DFT results

We ran DFT-HSE06 on Si-site Os (OsSi) in amorphous SiN1.333 (⟨…⟩ over sites) (remark: this method missed its lab check in oxides; a learned potential made the glass) and found that its E_vert(0→-1) referenced to the valence band maximum is 3.19 eV, its vertical CTL (0 → -1) depth from the CBM is 1.02 eV, its E_vert(-1→0) referenced to the valence band maximum is 1.38 eV, its vertical CTL (-1 → 0) depth from the CBM is 2.83 eV, its E_vert(-2→-1) referenced to the valence band maximum is 2.04 eV and its vertical CTL (-2 → -1) depth from the CBM is 2.17 eV. When Fe2Pt (C2/m) is calculated with DFT-r2SCAN, the principal component of the electric field gradient at the platinum site is -4.06 ×10²¹ V/m² and the asymmetry parameter of the electric field gradient at Pt is 0.02.